Computed values

CrP4O12 (P-1) was studied in r2SCAN+U shifted to the HSE06 gap, where its refractive index at long wavelengths equals 1.81, its electronic permittivity equals 3.28, its birefringence at long wavelengths equals 0.454, its birefringence at 589 nm equals 0.316, its onset of direct absorption at 1 per μm equals 1.48 eV and its theoretical onset above band gap equals 0.07 eV. Within r2SCAN shifted to the HSE06 gap + SOC, Rb4TlCl5 (No. 87) is found to have a refractive index at long wavelengths of 1.66, an electronic permittivity of 2.76, a refractive index at 589 nm of 1.69, a birefringence at long wavelengths of 0.012, a birefringence at 589 nm of 0.018 and a Abbe number of 28. PtSe (No. 131) was studied in r2SCAN shifted to the HSE06 gap, where its refractive index at long wavelengths equals 3.41, its electronic permittivity equals 11.6, its refractive index at 589 nm equals 4.34, its birefringence at long wavelengths equals 0.663, its birefringence at 589 nm equals 1.644 and its onset of direct absorption at 1 per μm equals 1.82 eV. Within r2SCAN shifted to the HSE06 gap, KTl(CN)4 (No. 88) is found to have a refractive index at long wavelengths of 1.58, an electronic permittivity of 2.49, a refractive index at 589 nm of 1.60, a birefringence at long wavelengths of 0.001, a birefringence at 589 nm of 0.001 and a Abbe number of 45. FeSb2O3Br2 (No. 2) was studied in r2SCAN+U+rVV10 shifted to the HSE06 gap, where its refractive index at long wavelengths equals 2.19, its electronic permittivity equals 4.81, its refractive index at 589 nm equals 2.31, its birefringence at long wavelengths equals 0.234, its birefringence at 589 nm equals 0.309 and its Abbe number equals 13. Within r2SCAN+rVV10 shifted to the HSE06 gap, K4ScPu3S8 (No. 166) is found to have a refractive index at long wavelengths of 2.27, an electronic permittivity of 5.14, a refractive index at 589 nm of 2.64, a birefringence at long wavelengths of 0.275, a birefringence at 589 nm of 0.622 and an onset of direct absorption at 1 per μm of 2.14 eV. Na6PuO6 (R-3) was studied in r2SCAN shifted to the HSE06 gap, where its refractive index at long wavelengths equals 1.79, its electronic permittivity equals 3.20, its refractive index at 589 nm equals 1.84, its birefringence at long wavelengths equals 0.002, its birefringence at 589 nm equals 0.007 and its Abbe number equals 18. Within r2SCAN+rVV10 shifted to the HSE06 gap, Cs2TcBrCl5 (No. 107) is found to have a refractive index at long wavelengths of 1.90, an electronic permittivity of 3.59, a refractive index at 589 nm of 1.96, a birefringence at long wavelengths of 0.044, a birefringence at 589 nm of 0.061 and a Abbe number of 16.